First-principles data

Task: estimate the r²SCAN result for lead on the gallium site in niobium gallium carbide (space group R-3m) (1/7 substitution).
Answer: substitution energy E_sub 1.01 eV

Task: estimate the mTASK result for the (100) surface of BeCdSe2 (space group Pmn21) (11.7 Å film).
Answer: theoretical band gap Eg 3.58 eV

Task: estimate the DFT-LDA result for Ir2Ni (space group Pnma).
Answer: density of states within about 0.4 eV of the Fermi energy 1.360 states/eV per atom

Task: estimate the GGA-PBEsol result for Mg₇In₂ (space group P-31m).
Answer: bulk modulus K 41 GPa